DFT results

Within r2SCAN meta-GGA, rhombohedral discandium carbide (Sc2C) in R-3m is found to have a V/N of 17.7 Å^3/atom. Within HSE06 hybrid DFT, tetragonal Na2Zn2O3 in P43212 is found to have a calculated Eg (direct) of 2.94 eV. The (021) surface of ZrGeSi in Cmcm was studied in DFT (PBEsol), where its surface energy equals 1.42 J m-2. The (0001) face of rhombohedral MnZr(BO3)2 in R-3 was studied in r2SCAN+U, where its surface energy equals 0.91 J m-2.